Compound & Symmetry & Case & Functional & Remark & Substitution energy [eV] \\
\hline
rhombohedral ZnGeN2 (zinc germanium nitride) & No. 160 & S_N (next to 3 Ge and 1 Zn), 1/14 substitution & PBE & - & 0.71 \\
InGa3Te4 & P3m1 & Zn substituting for In, 1 in 4 & PET-MAD-S 1.6 (machine-learned potential) & doubtful: it includes the strain energy of another functional's geometry & 0.43 \\